| Crystal | Symmetry | Case | Functional | Result |
|---|---|---|---|---|
| rhombohedral Li16Nb2ON8 | R-3 | at 600 K | r²SCAN | cubic force at classical thermal amplitudes (% of harmonic) 22; percentage share of four-phonon interactions in the scattering of heat-conducting phonons 11; percentage of lattice thermal conductivity from wave-like tunnelling 42 |
| 3R-MoTe2 | - | at 300 K | r2SCAN+rVV10 | cubic force at classical thermal amplitudes (% of harmonic) 14; percentage share of four-phonon interactions in the scattering of heat-conducting phonons 3; percentage of lattice thermal conductivity from wave-like tunnelling 0.00 |
| triclinic Hf7TiO16 | P-1 | at 600 K | r²SCAN | cubic force at classical thermal amplitudes (% of harmonic) 17; percentage share of four-phonon interactions in the scattering of heat-conducting phonons 9 |
| tetragonal Sm2ReO5 | P4/n | at 300 K | r²SCAN | cubic force at classical thermal amplitudes (% of harmonic) 15; percentage share of four-phonon interactions in the scattering of heat-conducting phonons 5; percentage of lattice thermal conductivity from wave-like tunnelling 10 |
| tetragonal BiOBr | P4/nmm | at 600 K | r2SCAN+rVV10 | cubic force at classical thermal amplitudes (% of harmonic) 22; percentage share of four-phonon interactions in the scattering of heat-conducting phonons 19; percentage of lattice thermal conductivity from wave-like tunnelling 10 |
| Cu2HgGeTe3S | Cm | at 300 K | r2SCAN+rVV10 | cubic force at classical thermal amplitudes (% of harmonic) 24; percentage share of four-phonon interactions in the scattering of heat-conducting phonons 21; percentage of lattice thermal conductivity from wave-like tunnelling 4 |
| PtGe2 | Pnnm | at 600 K | r²SCAN | cubic force at classical thermal amplitudes (% of harmonic) 28; percentage share of four-phonon interactions in the scattering of heat-conducting phonons 12; percentage of lattice thermal conductivity from wave-like tunnelling 3 |
| orthorhombic LaYbS3 | Pnma | at 300 K | r²SCAN | cubic force at classical thermal amplitudes (% of harmonic) 20; percentage share of four-phonon interactions in the scattering of heat-conducting phonons 16; percentage of lattice thermal conductivity from wave-like tunnelling 13 |
| LiRhS2 | P-3m1 | at 600 K | r²SCAN | cubic force at classical thermal amplitudes (% of harmonic) 24; percentage share of four-phonon interactions in the scattering of heat-conducting phonons 21; percentage of lattice thermal conductivity from wave-like tunnelling 5 |
| trigonal SiC | P3m1 | at 300 K | r²SCAN | cubic force at classical thermal amplitudes (% of harmonic) 10; percentage share of four-phonon interactions in the scattering of heat-conducting phonons 1; percentage of lattice thermal conductivity from wave-like tunnelling 0.00 |
| β-Li3PO4 | - | at 300 K | r²SCAN | cubic force at classical thermal amplitudes (% of harmonic) 15; percentage share of four-phonon interactions in the scattering of heat-conducting phonons 6; percentage of lattice thermal conductivity from wave-like tunnelling 2 |
| monoclinic FeTaO4 | P2/c | at 300 K | r2SCAN+U | cubic force at classical thermal amplitudes (% of harmonic) 14; percentage share of four-phonon interactions in the scattering of heat-conducting phonons 4; percentage of lattice thermal conductivity from wave-like tunnelling 4 |
| rhombohedral Sr3AgSbO6 | R-3c | at 300 K | r²SCAN | cubic force at classical thermal amplitudes (% of harmonic) 16; percentage share of four-phonon interactions in the scattering of heat-conducting phonons 13; percentage of lattice thermal conductivity from wave-like tunnelling 18 |
| monoclinic EuI2 | P2_1/c | at 300 K | r2SCAN+rVV10 | cubic force at classical thermal amplitudes (% of harmonic) 24; percentage share of four-phonon interactions in the scattering of heat-conducting phonons 9; percentage of lattice thermal conductivity from wave-like tunnelling 19 |
| tetragonal La2MoO6 | I4_1/acd | at 300 K | r²SCAN | cubic force at classical thermal amplitudes (% of harmonic) 14; percentage share of four-phonon interactions in the scattering of heat-conducting phonons 6; percentage of lattice thermal conductivity from wave-like tunnelling 18 |
| rhombohedral Li8CeO6 | R-3 | at 300 K | r²SCAN | cubic force at classical thermal amplitudes (% of harmonic) 18; percentage share of four-phonon interactions in the scattering of heat-conducting phonons 11; percentage of lattice thermal conductivity from wave-like tunnelling 26 |